compound & symmetry & case & method & remark & result \\
\hline
elpasolite Cs2LiYCl6 & - & uniaxial strain ∥ [110]: +2% & r²SCAN & - & elastic strain energy 1.093 meV atom⁻¹; longitudinal stress in uniaxial tension (+) or compression (−) 0.588 GPa \\
Hf3Ni2Si3 & Cmcm & -1% (001) biaxial strain & MACE-MPA-0 (machine-learned potential) & - & elastic strain energy 2.997 meV atom⁻¹; ⟨σ∥⟩ (tension positive) -3.188 GPa \\
ordered Ba0.5Sr0.5TiO3 & Amm2 & -1.2% (001) biaxial strain & SevenNet-l3i5+D3(BJ) (machine-learned potential) & - & elastic strain energy 3.809 meV atom⁻¹; ⟨σ∥⟩ (tension positive) -4.122 GPa \\
PtNi4 & R-3m & +2% (0001) biaxial strain & GGA-PBE & doubtful & elastic strain energy 11.53 meV atom⁻¹ \\
ZnHgI4 & P-4m2 & -1.6% uniaxial strain along [100] & SevenNet-0+D3(BJ) (machine-learned potential) & - & elastic strain energy 0.755 meV atom⁻¹; longitudinal stress in uniaxial tension (+) or compression (−) -0.392 GPa \\
Sn2Pt2S7Se & Cm & +3% uniaxial strain along [100] & SevenNet-l3i5+D3(BJ) (machine-learned potential) & - & elastic strain energy 1.510 meV atom⁻¹; longitudinal stress in uniaxial tension (+) or compression (−) 0.740 GPa \\
ordered SnS1.5Se0.5 & - & two-dimensional (2D) nanosheet, +6% uniaxial strain along the shortest lattice vector & MACE-MPA-0 (machine-learned potential) & - & elastic strain energy 22.83 meV atom⁻¹; σ2D (uniaxial, tensile positive) 2.829 N/m \\
ScAlNb2O8 & C222 & +1.2% biaxial strain in the (010) plane & r²SCAN & - & elastic strain energy 3.377 meV atom⁻¹; ⟨σ∥⟩ (tension positive) 3.829 GPa \\
Bi3SbTe6 & R3m & biaxially strained by -2.4% in the (0001) plane, cell otherwise fixed & GFN1-xTB (tight binding) & - & elastic strain energy 11.08 meV atom⁻¹; ⟨σ∥⟩ (tension positive) -2.549 GPa \\
ordered Ga0.5Al0.5N & P3m1 & -2.4% (10-10) biaxial strain & GGA-PBE & - & elastic strain energy 15.79 meV atom⁻¹; ⟨σ∥⟩ (tension positive) -9.588 GPa \\
wurtzite CdS & P63mc & +3% biaxial strain in the (0001) plane & GGA-PBEsol & - & elastic strain energy 12.73 meV atom⁻¹; ⟨σ∥⟩ (tension positive) 2.743 GPa \\
Fe5Ni2 & C2/m & biaxially strained by +2.4% in the (001) plane, cell otherwise fixed & EAM (force field) & - & elastic strain energy 17.37 meV atom⁻¹; ⟨σ∥⟩ (tension positive) 9.624 GPa \\
NbTiSi4 & C2/m & +1.5% (001) biaxial strain & PET-OMat-S (machine-learned potential) & - & elastic strain energy 4.683 meV atom⁻¹; ⟨σ∥⟩ (tension positive) 3.347 GPa \\
ordered InP0.2As0.8 & I-4 & -2% (001) biaxial strain & GFN1-xTB (tight binding) & - & elastic strain energy 3.545 meV atom⁻¹; ⟨σ∥⟩ (tension positive) -1.052 GPa \\
TaNbO5 & P21/m & +1.12% shear deformation between [010] and [100] & SevenNet-l3i5 (machine-learned potential) & - & elastic strain energy 0.283 meV atom⁻¹; shear stress 0.563 GPa \\
CaMgRb2F6 & Fm-3m & uniaxial strain ∥ [001]: +1%, transverse dimensions constant & GGA-PBE & - & elastic strain energy 0.276 meV atom⁻¹; longitudinal stress in uniaxial tension (+) or compression (−) 0.987 GPa \\